Sb2ZnZr6 (P-62m, #189) | GGA-PBEsol | DOS near E_F (about ±0.2 eV): 0.639 states/eV per atom
BiClSe2Zn4 (I4/mmm, #139) | GGA-PBEsol | DOS near E_F (about ±0.2 eV): 0.345 states/eV per atom
Sc3Pd2Al4 (P-6), on the lattice of Sc3Pd2In4 | AM05 | DOS near E_F (about ±0.2 eV): 0.447 states/eV per atom
Ag2Ca (Imma, #74), (001) in-plane biaxial strain of +2% | r2SCAN meta-GGA (remark: doubtful: the k-mesh, or the interpolation on it, may be too coarse) | DOS near E_F (about ±0.2 eV): 0.379 states/eV per atom
Yb2PdAuSb2 (P-4m2) | HSE06 hybrid DFT | DOS near E_F (about ±0.2 eV): 0.420 states/eV per atom
CN3Zr4 (Cmmm, #65) | WC | DOS near E_F (about ±0.2 eV): 0.300 states/eV per atom
ordered W0.25Mo0.75 (P2/m, #10), under uniaxial strain of +1.5% in the [001] direction | BLYP | DOS near E_F (about ±0.2 eV): 0.633 states/eV per atom | average v_F: 6.936 10⁵ m/s
PSe2Sn2 (R-3m, #166) | r²SCAN+rVV10 | DOS near E_F (about ±0.2 eV): 0.220 states/eV per atom
CoNi2Si4V2 (P3m1, #156) | OFR2 | DOS near E_F (about ±0.2 eV): 0.458 states/eV per atom | electron spin polarization in an energy window around E_F: 59.67 % | largest on-site spin moment: 0.666 μB
HfN2SiTi4 (P-6m2, #187) | WC | DOS near E_F (about ±0.2 eV): 0.663 states/eV per atom
Zr3NbAl2C2 (P3m1), +2% biaxial strain in the (0001) plane | WC | DOS near E_F (about ±0.2 eV): 0.376 states/eV per atom | strain-induced change in total energy: 11.02 meV/atom | half-trace of the in-plane stress tensor (compression negative): 5.185 GPa
half-Heusler PtSnU | HSE06 hybrid DFT | DOS near E_F (about ±0.2 eV): 1.268 states/eV per atom | electron spin polarization in an energy window around E_F: 74.73 % | largest on-site spin moment: 2.139 μB
ordered LuSe0.8S0.2 (I4/mmm, #139) | GGA-PBEsol | DOS near E_F (about ±0.2 eV): 0.408 states/eV per atom
AuCd3Rh4 (P4/mmm, #123) | vdW-DF-cx | DOS near E_F (about ±0.2 eV): 1.311 states/eV per atom
A15 V3Pd (Pm-3n), +1% uniaxial strain along [111] | HSE06 hybrid DFT | DOS near E_F (about ±0.2 eV): 1.134 states/eV per atom | strain-induced change in total energy: 0.902 meV/atom | uniaxial stress (tension positive): 2.081 GPa
Pb2Pd6Sc (P-62m, #189) | DFT-LDA | DOS near E_F (about ±0.2 eV): 0.302 states/eV per atom